Computed values

defect complex of an oxygen vacancy and an added nitrogen atom near the a-SiO₂/a-InGaZnO₄ heterointerface (model 2), 0.5 Å deep in a-SiO₂, measured from interface 2 by DFT-HSE06 (remark: one site in one model; this method missed its lab check) → isotropic N-14 hyperfine coupling constant of the atom with the largest spin density, charge state +3 43.8 MHz